Simulation summary

An ordered monolayer of the phosphonic acid C12H24F3O3P (R-PO(OH)2 → RPO3H* + ½ H2, R = 12,12,12-trifluorododecyl) on clean Cu(111) (3.64 molecules/nm², 1 per cell) was studied in rev-vdW-DF2 (remark: this kind of calculation missed its lab check; such changes were mostly too negative), where its work function shift ΔΦ on coating equals 0.30 eV.